Relaxed structures from a DFT study of Al at the Σ5 (210)[001] symmetric tilt grain boundary in bcc W

They can include metastable forms and reference structures, such as a clean host or a free molecule. Learned potentials proposed many of the starting structures, and made any amorphous part.

A periodic cell (AlW145), relaxed in r2SCAN with the first 21 atoms held:
146
Lattice="12.676 0 0 0 7.0861 0 0 0 26.4684" pbc="T T T"
W 3.169 1.642 0
W 10.769 1.749 0.143
W 0.669 1.755 0.319
W 5.544 4.136 1.034
W 2.366 4.169 1.057
W 8.754 4.179 1.052
W 11.907 4.211 1.064
W 7.132 6.47 1.429
W 4.016 6.428 1.463
W 10.299 6.393 1.517
W 0.834 6.362 1.565
W 5.504 6.362 24.903
W 2.322 6.428 25.006
W 8.715 6.393 24.951
W 11.882 6.47 25.039
W 0.794 4.136 25.435
W 3.972 4.169 25.412
W 7.107 4.211 25.404
W 10.26 4.179 25.416
W 5.669 1.755 26.15
W 8.245 1.749 26.325
W 5.562 1.434 2.299
W 8.783 1.406 2.397
W 2.382 1.384 2.486
W 11.9 1.369 2.523
W 0.797 3.517 3.136
W 3.965 3.531 3.103
W 7.157 3.536 3.094
W 10.334 3.53 3.122
W 5.567 5.684 3.71
W 8.732 5.677 3.749
W 2.393 5.662 3.769
W 11.897 5.659 3.79
W 0.805 0.672 4.531
W 3.988 0.675 4.483
W 7.145 0.684 4.463
W 10.306 0.677 4.516
W 2.39 2.808 5.236
W 5.562 2.811 5.187
W 8.73 2.814 5.219
W 11.893 2.813 5.264
W 0.802 4.939 5.914
W 3.977 4.935 5.884
W 7.144 4.941 5.88
W 10.307 4.942 5.906
W 2.389 7.05 6.626
W 5.562 7.056 6.589
W 8.724 7.057 6.622
W 11.884 7.052 6.657
W 3.972 2.075 7.33
W 7.139 2.083 7.328
W 0.797 2.079 7.356
W 10.303 2.086 7.354
W 2.382 4.204 8.007
W 5.556 4.203 7.977
W 8.717 4.214 8.018
W 11.886 4.212 8.048
W 3.969 6.34 8.712
W 7.145 6.351 8.722
W 0.785 6.347 8.756
W 10.301 6.346 8.773
W 2.385 1.335 9.489
W 5.549 1.344 9.464
W 11.879 1.347 9.533
W 8.717 1.357 9.498
W 0.801 3.489 10.123
W 3.967 3.481 10.101
W 7.115 3.497 10.1
W 10.291 3.507 10.124
W 5.546 5.635 10.726
W 2.383 5.625 10.771
W 8.657 5.634 10.855
W 11.898 5.613 10.93
W 3.957 0.62 11.749
W 7.161 0.664 11.742
W 0.758 0.627 11.792
W 10.309 0.605 11.799
W 2.39 2.84 12.173
W 5.541 2.82 12.168
W 8.694 2.937 12.182
W 11.891 2.942 12.197
Al 4.029 5.006 12.719
W 6.524 5.415 13.164
W 1.603 5.437 13.28
W 9.075 5.382 13.412
W 11.736 5.361 13.524
W 3.958 2.923 14.283
W 10.307 2.919 14.291
W 0.766 2.962 14.29
W 7.167 2.976 14.281
W 5.56 0.715 14.728
W 2.38 0.73 14.754
W 8.707 0.735 14.751
W 11.897 0.757 14.79
W 3.967 5.725 15.45
W 0.773 5.741 15.716
W 7.173 5.729 15.656
W 10.302 5.748 15.752
W 2.367 3.615 16.325
W 5.555 3.607 16.313
W 8.736 3.592 16.352
W 11.872 3.601 16.368
W 3.96 1.441 16.956
W 7.125 1.448 16.973
W 0.796 1.456 17.002
W 10.303 1.453 17.017
W 2.392 6.433 17.704
W 5.527 6.428 17.68
W 8.713 6.431 17.744
W 11.887 6.433 17.767
W 3.956 4.301 18.407
W 7.126 4.292 18.436
W 0.793 4.292 18.472
W 10.3 4.286 18.492
W 2.371 2.16 19.117
W 5.535 2.158 19.099
W 8.71 2.155 19.129
W 11.883 2.158 19.148
W 3.948 0.033 19.82
W 7.116 0.032 19.825
W 0.792 0.039 19.873
W 10.3 0.036 19.875
W 5.531 4.999 20.546
W 2.369 5 20.569
W 8.706 4.999 20.574
W 11.882 5.001 20.596
W 3.948 2.868 21.216
W 7.116 2.866 21.211
W 0.784 2.867 21.274
W 10.289 2.865 21.265
W 5.528 0.72 21.931
W 2.355 0.726 21.975
W 8.707 0.721 21.961
W 11.876 0.729 22.008
W 3.945 5.702 22.696
W 7.113 5.697 22.685
W 10.289 5.712 22.732
W 0.78 5.722 22.756
W 5.54 3.547 23.327
W 8.68 3.559 23.346
W 2.375 3.564 23.356
W 11.862 3.565 23.372
W 7.112 1.393 23.945
W 3.956 1.409 23.979
W 10.231 1.425 24.074
W 0.783 1.453 24.171

A periodic cell (AlW145), relaxed in r2SCAN with the first 21 atoms held:
146
Lattice="12.676 0 0 0 7.0861 0 0 0 26.4684" pbc="T T T"
W 3.169 1.642 0
W 10.769 1.749 0.143
W 0.669 1.755 0.319
W 5.544 4.136 1.034
W 2.366 4.169 1.057
W 8.754 4.179 1.052
W 11.907 4.211 1.064
W 7.132 6.47 1.429
W 4.016 6.428 1.463
W 10.299 6.393 1.517
W 0.834 6.362 1.565
W 5.504 6.362 24.903
W 2.322 6.428 25.006
W 8.715 6.393 24.951
W 11.882 6.47 25.039
W 0.794 4.136 25.435
W 3.972 4.169 25.412
W 7.107 4.211 25.404
W 10.26 4.179 25.416
W 5.669 1.755 26.15
W 8.245 1.749 26.325
W 5.562 1.434 2.299
W 8.788 1.405 2.396
W 2.386 1.385 2.487
W 11.905 1.369 2.523
W 0.802 3.516 3.138
W 3.969 3.531 3.105
W 7.16 3.534 3.092
W 10.339 3.53 3.121
W 5.571 5.684 3.71
W 8.738 5.675 3.747
W 2.399 5.663 3.772
W 11.906 5.659 3.791
W 0.813 0.672 4.535
W 3.992 0.676 4.485
W 7.15 0.681 4.461
W 10.314 0.675 4.513
W 2.397 2.81 5.243
W 5.568 2.811 5.187
W 8.737 2.809 5.212
W 11.904 2.812 5.265
W 0.812 4.939 5.917
W 3.983 4.938 5.887
W 7.151 4.936 5.876
W 10.319 4.94 5.904
W 2.397 7.052 6.636
W 5.568 7.055 6.588
W 8.732 7.051 6.612
W 11.904 7.05 6.658
W 3.982 2.08 7.334
W 7.149 2.075 7.324
W 0.81 2.082 7.362
W 10.317 2.079 7.35
W 2.399 4.212 8.027
W 5.564 4.202 7.977
W 8.735 4.202 7.998
W 11.903 4.211 8.05
W 3.971 6.349 8.725
W 7.147 6.339 8.707
W 0.811 6.344 8.778
W 10.326 6.346 8.755
W 5.565 1.342 9.464
W 8.724 1.334 9.484
W 11.903 1.345 9.534
W 2.393 1.355 9.503
W 0.816 3.505 10.127
W 3.992 3.494 10.103
W 7.14 3.482 10.099
W 10.305 3.488 10.12
W 5.557 5.635 10.725
W 8.72 5.622 10.77
W 2.451 5.633 10.857
W 11.887 5.611 10.935
W 7.144 0.62 11.745
W 3.943 0.659 11.744
W 0.79 0.604 11.803
W 10.342 0.624 11.791
W 5.558 2.815 12.166
W 8.708 2.842 12.171
W 2.403 2.927 12.184
W 11.881 2.944 12.198
Al 7.058 5.005 12.716
W 4.557 5.398 13.163
W 9.474 5.447 13.285
W 1.998 5.372 13.41
W 12.014 5.362 13.53
W 0.773 2.916 14.293
W 7.126 2.926 14.281
W 3.915 2.968 14.284
W 10.317 2.966 14.288
W 5.516 0.712 14.725
W 2.368 0.735 14.755
W 8.695 0.73 14.75
W 11.854 0.757 14.793
W 7.104 5.726 15.446
W 3.895 5.729 15.655
W 10.3 5.741 15.72
W 0.772 5.748 15.752
W 5.517 3.608 16.312
W 8.707 3.613 16.322
W 2.337 3.592 16.355
W 11.878 3.6 16.369
W 7.106 1.442 16.95
W 3.941 1.446 16.979
W 0.769 1.453 17.022
W 10.276 1.457 16.998
W 5.538 6.428 17.678
W 8.676 6.434 17.698
W 2.357 6.43 17.751
W 11.864 6.433 17.768
W 3.938 4.291 18.442
W 7.108 4.3 18.4
W 0.769 4.285 18.498
W 10.276 4.293 18.467
W 2.354 2.155 19.137
W 5.524 2.158 19.098
W 8.692 2.161 19.11
W 11.86 2.157 19.149
W 3.941 0.033 19.835
W 7.109 0.032 19.81
W 0.768 0.038 19.889
W 10.275 0.038 19.859
W 5.525 4.999 20.544
W 2.355 4.998 20.584
W 8.691 5.002 20.558
W 11.86 5 20.597
W 3.94 2.865 21.228
W 7.108 2.869 21.201
W 0.768 2.866 21.283
W 10.273 2.866 21.256
W 5.524 0.72 21.93
W 2.344 0.724 21.984
W 8.696 0.724 21.952
W 11.861 0.729 22.008
W 3.941 5.702 22.701
W 7.108 5.697 22.68
W 10.275 5.713 22.725
W 0.768 5.721 22.764
W 5.537 3.547 23.327
W 8.674 3.561 23.341
W 2.369 3.562 23.36
W 11.852 3.565 23.372
W 7.109 1.394 23.943
W 3.954 1.409 23.982
W 10.223 1.426 24.072
W 0.774 1.452 24.172

A periodic cell (AlW145), relaxed in r2SCAN with the first 21 atoms held:
146
Lattice="12.676 0 0 0 7.0861 0 0 0 26.4684" pbc="T T T"
W 3.169 1.642 0
W 10.769 1.749 0.143
W 0.669 1.755 0.319
W 5.544 4.136 1.034
W 2.366 4.169 1.057
W 8.754 4.179 1.052
W 11.907 4.211 1.064
W 7.132 6.47 1.429
W 4.016 6.428 1.463
W 10.299 6.393 1.517
W 0.834 6.362 1.565
W 5.504 6.362 24.903
W 2.322 6.428 25.006
W 8.715 6.393 24.951
W 11.882 6.47 25.039
W 0.794 4.136 25.435
W 3.972 4.169 25.412
W 7.107 4.211 25.404
W 10.26 4.179 25.416
W 5.669 1.755 26.15
W 8.245 1.749 26.325
W 5.563 1.435 2.301
W 8.785 1.406 2.393
W 2.388 1.386 2.487
W 11.906 1.37 2.523
W 0.804 3.517 3.137
W 3.969 3.532 3.109
W 7.158 3.535 3.094
W 10.338 3.53 3.117
W 5.568 5.686 3.716
W 8.733 5.677 3.743
W 2.402 5.663 3.775
W 11.907 5.659 3.785
W 0.818 0.671 4.532
W 3.992 0.68 4.493
W 7.144 0.684 4.463
W 10.312 0.674 4.506
W 2.401 2.811 5.249
W 5.565 2.815 5.2
W 8.732 2.812 5.205
W 11.905 2.81 5.253
W 0.817 4.939 5.915
W 3.984 4.94 5.895
W 7.143 4.941 5.878
W 10.316 4.938 5.895
W 11.905 7.049 6.638
W 2.409 7.051 6.649
W 5.56 7.059 6.605
W 8.722 7.056 6.603
W 3.982 2.086 7.347
W 7.143 2.083 7.327
W 10.314 2.075 7.338
W 0.816 2.078 7.357
W 2.401 4.212 8.043
W 5.564 4.213 8.009
W 8.725 4.205 7.983
W 11.906 4.204 8.016
W 10.313 6.342 8.719
W 7.132 6.351 8.718
W 0.824 6.347 8.761
W 3.981 6.345 8.765
W 2.4 1.346 9.53
W 8.726 1.345 9.469
W 11.894 1.335 9.496
W 5.558 1.358 9.49
W 0.801 3.489 10.123
W 3.985 3.506 10.119
W 7.157 3.498 10.099
W 10.305 3.482 10.106
W 8.723 5.638 10.724
W 5.616 5.636 10.847
W 11.886 5.624 10.781
W 2.385 5.611 10.933
W 7.109 0.667 11.735
W 0.836 0.623 11.796
W 3.957 0.605 11.794
W 10.312 0.622 11.754
W 8.724 2.819 12.168
W 11.877 2.847 12.174
W 2.376 2.946 12.197
W 5.57 2.93 12.179
Al 10.214 5.008 12.726
W 7.705 5.4 13.149
W 12.63 5.448 13.295
W 5.15 5.378 13.397
W 2.495 5.364 13.53
W 3.941 2.917 14.289
W 10.296 2.92 14.284
W 0.809 2.964 14.288
W 7.085 2.972 14.282
W 5.537 0.731 14.746
W 8.683 0.713 14.727
W 11.863 0.734 14.763
W 2.343 0.756 14.787
W 10.274 5.725 15.454
W 7.067 5.728 15.647
W 0.789 5.74 15.724
W 3.94 5.745 15.748
W 5.507 3.59 16.348
W 8.689 3.606 16.314
W 11.874 3.615 16.329
W 2.367 3.599 16.367
W 7.114 1.445 16.972
W 10.278 1.44 16.961
W 0.762 1.456 17.003
W 3.935 1.451 17.012
W 5.528 6.429 17.739
W 8.711 6.426 17.68
W 11.842 6.432 17.711
W 2.349 6.433 17.764
W 7.112 4.29 18.434
W 10.278 4.3 18.416
W 0.762 4.291 18.474
W 3.935 4.285 18.483
W 2.345 2.155 19.143
W 5.525 2.153 19.122
W 8.7 2.159 19.104
W 11.857 2.162 19.123
W 7.123 0.032 19.825
W 10.283 0.035 19.834
W 0.753 0.039 19.873
W 3.931 0.033 19.86
W 2.345 4.999 20.588
W 5.527 4.997 20.563
W 8.701 5 20.554
W 11.856 5.001 20.578
W 3.935 2.863 21.242
W 7.114 2.866 21.211
W 10.277 2.868 21.239
W 0.761 2.867 21.274
W 5.525 0.717 21.941
W 8.704 0.723 21.948
W 2.337 0.723 21.987
W 11.858 0.731 21.997
W 3.938 5.701 22.709
W 7.116 5.698 22.685
W 10.279 5.712 22.718
W 0.761 5.722 22.757
W 5.539 3.546 23.332
W 8.679 3.56 23.34
W 2.365 3.562 23.361
W 11.851 3.567 23.365
W 7.112 1.394 23.945
W 3.952 1.409 23.985
W 10.227 1.426 24.069
W 0.771 1.454 24.171

A periodic cell (AlW145), relaxed in r2SCAN with the first 21 atoms held:
146
Lattice="12.676 0 0 0 7.0861 0 0 0 26.4684" pbc="T T T"
W 3.169 1.642 0
W 10.769 1.749 0.143
W 0.669 1.755 0.319
W 5.544 4.136 1.034
W 2.366 4.169 1.057
W 8.754 4.179 1.052
W 11.907 4.211 1.064
W 7.132 6.47 1.429
W 4.016 6.428 1.463
W 10.299 6.393 1.517
W 0.834 6.362 1.565
W 5.504 6.362 24.903
W 2.322 6.428 25.006
W 8.715 6.393 24.951
W 11.882 6.47 25.039
W 0.794 4.136 25.435
W 3.972 4.169 25.412
W 7.107 4.211 25.404
W 10.26 4.179 25.416
W 5.669 1.755 26.15
W 8.245 1.749 26.325
W 5.565 1.444 2.301
W 8.788 1.416 2.397
W 2.383 1.395 2.486
W 11.903 1.387 2.528
W 0.801 3.533 3.139
W 3.968 3.544 3.106
W 7.159 3.548 3.095
W 10.337 3.547 3.124
W 5.571 5.701 3.706
W 2.399 5.681 3.776
W 8.734 5.696 3.753
W 11.903 5.679 3.785
W 0.81 0.695 4.532
W 3.993 0.7 4.485
W 7.149 0.706 4.463
W 10.313 0.699 4.513
W 2.398 2.831 5.241
W 5.567 2.845 5.202
W 8.733 2.836 5.216
W 11.901 2.843 5.266
W 0.81 4.967 5.918
W 3.982 4.965 5.883
W 7.148 4.967 5.874
W 10.316 4.968 5.907
W 5.567 0.005 6.584
W 8.73 0.004 6.616
W 2.397 7.085 6.633
W 11.899 7.08 6.654
W 3.982 2.118 7.328
W 7.145 2.12 7.321
W 0.81 2.114 7.366
W 10.312 2.116 7.357
W 2.393 4.245 8.016
W 8.733 4.246 8.002
W 5.563 4.256 8.027
W 11.899 4.249 8.054
W 3.96 6.393 8.7
W 7.161 6.394 8.693
W 0.798 6.379 8.771
W 10.325 6.38 8.761
W 2.394 1.403 9.491
W 5.562 1.358 9.493
W 8.725 1.406 9.481
W 11.898 1.381 9.53
W 0.815 3.538 10.14
W 3.979 3.531 10.099
W 7.138 3.538 10.093
W 10.301 3.539 10.133
Al 5.552 5.722 10.674
W 2.444 5.681 10.787
W 8.685 5.683 10.763
W 11.896 5.639 10.947
W 7.192 0.726 11.739
W 0.77 0.636 11.795
W 10.343 0.644 11.785
W 3.922 0.716 11.752
W 2.418 2.914 12.179
W 5.556 2.911 12.162
W 8.69 2.929 12.176
W 11.888 2.95 12.201
W 6.885 5.347 12.938
W 4.277 5.34 12.988
W 1.777 5.4 13.311
W 9.373 5.444 13.282
W 11.904 5.331 13.555
W 0.775 2.897 14.292
W 10.306 2.91 14.286
W 3.939 2.95 14.274
W 7.142 2.968 14.266
W 5.542 0.636 14.647
W 2.397 0.694 14.719
W 8.67 0.688 14.703
W 11.868 0.731 14.789
W 7.137 5.664 15.541
W 3.911 5.67 15.571
W 0.775 5.706 15.738
W 10.293 5.701 15.732
W 2.346 3.547 16.348
W 5.53 3.547 16.323
W 8.719 3.547 16.342
W 11.874 3.562 16.369
W 7.112 1.394 16.941
W 0.777 1.413 17.01
W 3.946 1.394 16.956
W 10.287 1.412 17.001
W 2.368 6.393 17.73
W 5.529 6.388 17.686
W 8.69 6.394 17.717
W 11.871 6.396 17.764
W 3.943 4.256 18.428
W 7.114 4.256 18.418
W 0.777 4.254 18.486
W 10.285 4.255 18.476
W 2.36 2.124 19.127
W 5.527 2.122 19.099
W 8.697 2.124 19.116
W 11.868 2.125 19.147
W 3.943 0.002 19.826
W 7.109 0.001 19.812
W 0.777 0.01 19.88
W 10.283 0.008 19.864
W 5.526 4.971 20.547
W 2.359 4.973 20.577
W 8.696 4.975 20.564
W 11.868 4.975 20.594
W 3.942 2.841 21.221
W 7.11 2.843 21.204
W 0.773 2.844 21.279
W 10.278 2.842 21.259
W 5.525 0.699 21.93
W 2.348 0.705 21.98
W 8.699 0.702 21.955
W 11.866 0.711 22.007
W 3.942 5.685 22.697
W 7.109 5.68 22.679
W 10.28 5.697 22.725
W 0.771 5.707 22.758
W 5.538 3.534 23.327
W 8.676 3.547 23.344
W 2.371 3.55 23.359
W 11.856 3.554 23.373
W 7.109 1.383 23.945
W 3.953 1.399 23.98
W 10.228 1.418 24.072
W 0.777 1.446 24.171

A periodic cell (AlW145), relaxed in r2SCAN with the first 21 atoms held:
146
Lattice="12.676 0 0 0 7.0861 0 0 0 26.4684" pbc="T T T"
W 3.169 1.642 0
W 10.769 1.749 0.143
W 0.669 1.755 0.319
W 5.544 4.136 1.034
W 2.366 4.169 1.057
W 8.754 4.179 1.052
W 11.907 4.211 1.064
W 7.132 6.47 1.429
W 4.016 6.428 1.463
W 10.299 6.393 1.517
W 0.834 6.362 1.565
W 5.504 6.362 24.903
W 2.322 6.428 25.006
W 8.715 6.393 24.951
W 11.882 6.47 25.039
W 0.794 4.136 25.435
W 3.972 4.169 25.412
W 7.107 4.211 25.404
W 10.26 4.179 25.416
W 5.669 1.755 26.15
W 8.245 1.749 26.325
W 5.564 1.443 2.299
W 8.786 1.418 2.4
W 2.387 1.398 2.489
W 11.902 1.38 2.522
W 0.801 3.531 3.136
W 3.971 3.545 3.107
W 10.336 3.546 3.124
W 7.16 3.551 3.099
W 5.574 5.704 3.72
W 8.734 5.695 3.747
W 2.402 5.68 3.762
W 11.901 5.679 3.792
W 0.813 0.695 4.527
W 3.997 0.7 4.486
W 7.153 0.707 4.468
W 10.308 0.7 4.513
W 2.4 2.843 5.244
W 5.57 2.837 5.197
W 8.735 2.843 5.225
W 11.901 2.834 5.259
W 0.811 4.967 5.905
W 3.989 4.967 5.882
W 7.151 4.969 5.887
W 10.312 4.969 5.908
W 2.405 0.001 6.613
W 5.577 0.005 6.599
W 11.892 0 6.644
W 8.727 7.085 6.629
W 0.811 2.118 7.343
W 3.984 2.12 7.326
W 7.149 2.118 7.342
W 10.312 2.117 7.36
W 5.572 4.246 7.993
W 8.731 4.25 8.036
W 11.895 4.246 8.026
W 2.399 4.259 8.043
W 0.789 6.397 8.715
W 4.002 6.396 8.697
W 7.16 6.381 8.747
W 10.302 6.379 8.767
W 2.397 1.359 9.505
W 5.566 1.407 9.473
W 8.731 1.382 9.518
W 11.897 1.404 9.499
W 0.813 3.533 10.106
W 3.975 3.54 10.095
W 7.136 3.541 10.124
W 10.321 3.54 10.138
Al 2.387 5.724 10.679
W 5.527 5.686 10.755
W 11.953 5.682 10.801
W 8.726 5.641 10.938
W 4.024 0.729 11.738
W 10.28 0.638 11.793
W 0.752 0.717 11.766
W 7.178 0.654 11.771
W 2.394 2.916 12.166
W 5.528 2.926 12.173
W 11.928 2.925 12.183
W 8.718 2.951 12.196
W 3.756 5.344 12.922
W 1.153 5.353 13.013
W 11.329 5.403 13.332
W 6.245 5.452 13.266
W 8.769 5.335 13.544
W 7.141 2.918 14.282
W 10.286 2.899 14.289
W 0.773 2.95 14.279
W 3.972 2.97 14.265
W 2.378 0.642 14.652
W 5.498 0.688 14.695
W 11.903 0.705 14.731
W 8.697 0.73 14.775
W 3.96 5.662 15.531
W 0.742 5.675 15.588
W 7.125 5.701 15.721
W 10.287 5.709 15.741
W 2.36 3.549 16.331
W 5.546 3.548 16.338
W 8.71 3.561 16.361
W 11.857 3.552 16.352
W 3.939 1.393 16.943
W 0.78 1.398 16.969
W 7.115 1.412 16.987
W 10.291 1.415 17.005
W 2.358 6.389 17.697
W 5.516 6.395 17.71
W 11.882 6.396 17.738
W 8.704 6.398 17.751
W 0.776 4.258 18.447
W 3.939 4.259 18.422
W 7.114 4.255 18.458
W 10.29 4.255 18.481
W 2.355 2.125 19.113
W 5.52 2.123 19.109
W 8.702 2.124 19.133
W 11.875 2.127 19.133
W 3.928 0.003 19.82
W 7.108 0.006 19.838
W 0.779 0.008 19.856
W 10.298 0.01 19.866
W 2.355 4.973 20.567
W 5.521 4.973 20.554
W 8.702 4.976 20.574
W 11.875 4.975 20.586
W 3.936 2.843 21.219
W 7.108 2.843 21.217
W 0.775 2.846 21.264
W 10.284 2.843 21.261
W 5.519 0.699 21.936
W 2.345 0.706 21.971
W 8.704 0.703 21.961
W 11.871 0.712 22
W 3.935 5.686 22.694
W 7.109 5.682 22.687
W 10.286 5.698 22.726
W 0.772 5.707 22.752
W 5.535 3.534 23.33
W 8.678 3.548 23.348
W 2.369 3.55 23.355
W 11.858 3.554 23.37
W 7.11 1.385 23.945
W 3.95 1.4 23.981
W 10.231 1.417 24.074
W 0.777 1.446 24.168

A periodic cell (AlW145), relaxed in r2SCAN with the first 21 atoms held:
146
Lattice="12.676 0 0 0 7.0861 0 0 0 26.4684" pbc="T T T"
W 3.169 1.642 0
W 10.769 1.749 0.143
W 0.669 1.755 0.319
W 5.544 4.136 1.034
W 2.366 4.169 1.057
W 8.754 4.179 1.052
W 11.907 4.211 1.064
W 7.132 6.47 1.429
W 4.016 6.428 1.463
W 10.299 6.393 1.517
W 0.834 6.362 1.565
W 5.504 6.362 24.903
W 2.322 6.428 25.006
W 8.715 6.393 24.951
W 11.882 6.47 25.039
W 0.794 4.136 25.435
W 3.972 4.169 25.412
W 7.107 4.211 25.404
W 10.26 4.179 25.416
W 5.669 1.755 26.15
W 8.245 1.749 26.325
W 5.561 1.445 2.296
W 8.789 1.42 2.398
W 2.384 1.4 2.49
W 11.905 1.385 2.526
W 0.801 3.536 3.142
W 3.967 3.55 3.107
W 10.341 3.55 3.126
W 7.161 3.553 3.095
W 5.573 5.705 3.709
W 8.74 5.698 3.745
W 2.399 5.685 3.77
W 11.907 5.683 3.795
W 0.813 0.701 4.539
W 3.992 0.705 4.486
W 7.153 0.711 4.462
W 10.318 0.704 4.517
W 2.396 2.844 5.247
W 5.569 2.844 5.186
W 8.742 2.845 5.217
W 11.906 2.844 5.269
W 0.812 4.974 5.927
W 3.984 4.973 5.884
W 7.152 4.976 5.872
W 10.322 4.976 5.912
W 2.397 0.002 6.635
W 5.569 0.012 6.582
W 8.738 0.007 6.611
W 11.906 0.006 6.676
W 3.982 2.126 7.334
W 7.151 2.129 7.319
W 0.809 2.122 7.37
W 10.322 2.124 7.356
W 2.396 4.255 8.033
W 5.567 4.254 7.971
W 8.739 4.255 8.005
W 11.905 4.25 8.064
W 3.976 6.395 8.722
W 7.153 6.398 8.703
W 0.807 6.394 8.79
W 10.333 6.397 8.768
W 2.398 1.402 9.494
W 5.566 1.419 9.451
W 8.732 1.41 9.472
W 11.905 1.396 9.592
W 0.828 3.55 10.139
W 10.296 3.548 10.127
W 4.001 3.55 10.112
W 7.131 3.56 10.098
W 5.56 5.709 10.705
W 2.442 5.676 10.835
W 8.718 5.691 10.758
W 11.895 5.625 10.966
W 3.949 0.702 11.713
W 7.168 0.73 11.678
W 10.35 0.605 11.828
W 0.783 0.58 11.863
Al 11.885 2.81 12.149
W 2.407 2.909 12.179
W 5.56 2.887 12.171
W 8.705 2.908 12.173
W 6.982 5.34 12.915
W 4.406 5.359 13.08
W 9.471 5.402 13.255
W 1.883 5.328 13.367
W 11.979 5.185 13.567
W 0.77 2.845 14.296
W 3.923 2.925 14.277
W 10.305 2.862 14.294
W 7.13 2.953 14.26
W 5.545 0.62 14.664
W 2.374 0.7 14.737
W 8.675 0.666 14.69
W 11.853 0.713 14.76
W 7.117 5.646 15.532
W 3.882 5.672 15.623
W 0.755 5.707 15.73
W 10.302 5.686 15.713
W 2.328 3.542 16.34
W 5.515 3.542 16.323
W 8.715 3.538 16.322
W 11.87 3.534 16.359
W 7.102 1.388 16.934
W 0.768 1.403 17.013
W 3.937 1.396 16.967
W 10.276 1.399 16.999
W 2.354 6.386 17.734
W 5.521 6.382 17.687
W 8.684 6.384 17.707
W 11.861 6.388 17.756
W 3.935 4.249 18.438
W 7.104 4.248 18.414
W 0.766 4.247 18.482
W 10.277 4.248 18.464
W 2.351 2.119 19.127
W 5.52 2.118 19.101
W 8.689 2.12 19.11
W 11.859 2.117 19.145
W 3.936 7.085 19.831
W 7.105 7.083 19.809
W 0.767 0.005 19.882
W 10.275 0.002 19.86
W 5.521 4.966 20.544
W 2.352 4.969 20.577
W 8.69 4.97 20.56
W 11.86 4.971 20.59
W 3.938 2.837 21.224
W 7.105 2.839 21.202
W 0.766 2.841 21.279
W 10.272 2.839 21.255
W 5.521 0.695 21.929
W 2.343 0.702 21.981
W 8.694 0.7 21.952
W 11.86 0.707 22.005
W 3.938 5.683 22.697
W 7.106 5.678 22.678
W 10.275 5.693 22.723
W 0.766 5.703 22.76
W 5.535 3.531 23.327
W 8.674 3.546 23.343
W 2.368 3.547 23.36
W 11.853 3.55 23.372
W 7.108 1.382 23.944
W 3.951 1.397 23.981
W 10.224 1.415 24.07
W 0.773 1.444 24.17
